At the r2SCAN+U level, lithium cobalt manganese oxide (LiCoMnO4) (Imma, no. 74) shows a spacing between the uppermost valence band and the next one of like spin of 0.06 eV. At the r2SCAN+U level, cerium actinium oxide (CeAc3O6) (R-3, no. 148) shows a spacing between the uppermost valence band and the next one of like spin of 0.21 eV. At the r2SCAN+U level, BaEr2CoO5 (Immm) shows a spacing between the uppermost valence band and the next one of like spin of 0.16 eV. According to r2SCAN+U, barium nickel oxide (BaNi4O8) (R-3m, no. 166) has a spacing between the uppermost valence band and the next one of like spin of 0.12 eV. At the r²SCAN level, strontium zinc ruthenium oxide (Sr3ZnRu2O9) (P21/c, no. 14) shows a spacing between the uppermost valence band and the next one of like spin of 0.00 eV. According to r2SCAN+U, AcMo3B4O12 (R32, no. 155) has a spacing between the uppermost valence band and the next one of like spin of 0.00 eV. According to r²SCAN, AgZnRuF6 (P-31c) has a spacing between the uppermost valence band and the next one of like spin of 0.00 eV. At the r2SCAN+U level, lead nickel tungsten oxide (Pb2NiWO6) (Fm-3m, no. 225) shows a spacing between the uppermost valence band and the next one of like spin of 0.09 eV. At the r2SCAN+U level, strontium lanthanum iron oxide (SrLa2Fe2O7) (I4mm, no. 107) shows a spacing between the uppermost valence band and the next one of like spin of 0.01 eV. At the r2SCAN+rVV10 level, C16H32CoN2O16P4 (P-1, no. 2) shows a spacing between the uppermost valence band and the next one of like spin of 0.06 eV and an absolute VBM↑–VBM↓ separation of 1.04 eV. According to r2SCAN+U, cobalt ruthenium fluoride (CoRuF6) (R-3, no. 148) has a spacing between the uppermost valence band and the next one of like spin of 0.53 eV. According to r2SCAN+U+rVV10, MoK2Br4F2 (Fmmm, no. 69) has a spacing between the uppermost valence band and the next one of like spin of 0.35 eV. According to r2SCAN+rVV10, ErGdO2Br2 (P4mm, no. 99) has a spacing between the uppermost valence band and the next one of like spin of 0.04 eV. According to r2SCAN+rVV10, potassium plutonium zirconium telluride (K3Pu2ZrTe6) (C2/m, no. 12) has a spacing between the uppermost valence band and the next one of like spin of 0.29 eV. According to r2SCAN+rVV10, CuRb2BrCl3 (Aea2, no. 41) has a spacing between the uppermost valence band and the next one of like spin of 0.28 eV. At the r²SCAN level, cesium thallium copper fluoride (Cs2TlCuF6) (Fm-3m, no. 225) shows a spacing between the uppermost valence band and the next one of like spin of 0.97 eV.